{"compound": "α-cristobalite SiO2(101) with 4.9 single silanols per nm²", "system": "reaction O-Mn(EtCp)* + H2O + H2O → O-Mn(OH)* + EtCpH + H2O (co-reactant's ligand exchange; following O-H* + Mn(EtCp)2 → O-Mn(EtCp)* + EtCpH; the grafted Mn is bonded to one O and one OH of the surface), 1.63 nm² cell", "method": "RPBE//r²SCAN+rVV10", "remark": "r2SCAN+rVV10 missed its lab check on barriers", "activation barrier (from the adsorbed state) [eV]": 0.98, "transition-state energy (relative to the separated reactants) [eV]": 0.26, "reverse barrier (from the adsorbed products) [eV]": 0.88, "overall barrier (largest rise from any state to a later one, desorption included) [eV]": 0.98}
{"compound": "Si₀.₅Ge₀.₅(100)(2×1) with two Cl per dimer (one on each atom)", "system": "etch step (*Si)GeCl3 → *SiCl + GeCl2(g) (GeCl2 leaving; once the site has reacted with 2 Cl2), at the Ge that starts bonded to Cl at 2.18, Cl at 2.18, Cl at 2.20, Cl at 2.77 and Si at 2.53 Å, whose 2.18 Å bond breaks, whose 2.53 Å bond breaks, 1.22 nm² cell", "method": "HSE06-D3(BJ)//r²SCAN+rVV10 with a ωB97M-V cluster correction", "remark": "r2SCAN+rVV10 missed its lab check on barriers; a lower path may exist; includes the strain of a crowded layer; one random arrangement of the alloy", "activation barrier [eV]": 0.45}
{"compound": "Ge(111) covered by 1 ML H (one per top Ge atom)", "system": "etch step Cl(g) → Cl (on its neighbour Ge), with the surface's Ge-Ge parted (the first reaction of Cl• near the Ge-Ge back bond of (*Ge)GeCl3; once the site has reacted with 2 HCl), 1.25 nm² surface cell", "method": "r²SCAN+rVV10", "remark": "this method missed its lab check on barriers; another bond may react more easily; no saddle was found; semilocal DFT tends to lower or remove radicals' barriers", "activation barrier (from the start of the path) [eV]": 0.00}
{"compound": "H-Si(100) surface (2×1, 1 H on each dimer atom)", "system": "etch step (*Si)2(*SiH)SnH + H2O2(g) → (*Si)(*SiH)SnH(OH) + *Si(OH) (H2O2 breaking the Sn-Si back bond; Sn in place of the reacting Si atom), 1.18 nm² surface cell", "method": "RPBE//r²SCAN+rVV10", "remark": "r2SCAN+rVV10 missed its lab check on barriers; a lower path may exist; its electronic state is in doubt; the saddle may be that of another motion", "activation barrier (from the adsorbed state) [eV]": 1.10, "transition-state energy (relative to the separated reactants) [eV]": 1.22, "reverse barrier [eV]": 4.18, "overall barrier (largest rise from any state to a later one) [eV]": 1.22}
{"compound": "β-Si3N4(0001) with 6.0 NH2 and 6.0 NH per nm²", "system": "reaction N-SiH2Cl* + NH3 → N-SiH2(NH2)* + HCl (co-reactant's ligand exchange; following N-H* + SiH2Cl2 → N-SiH2Cl* + HCl; the grafted Si is bonded to one NH of the surface), 1.50 nm² cell", "method": "ωB97M-V//r²SCAN+rVV10 with a CCSD(T) cluster correction", "remark": "r2SCAN+rVV10 missed its lab check on barriers", "activation barrier (largest rise from a minimum to a saddle) [eV]": 0.57, "transition-state energy (relative to the separated reactants) [eV]": 0.29}